Calculations on Zr dopant at the fcc-Cu Σ19[1$\bar{1}$0](331) STGB (substitutional solute on the Cu sublattice at the boundary plane, 1.11 nm²/solute) with DFT (r2SCAN) (remark: this method missed its lab check) yield an impurity segregation energy with respect to the substitutional position in bulk Cu (negative = attractive) of -0.77 eV.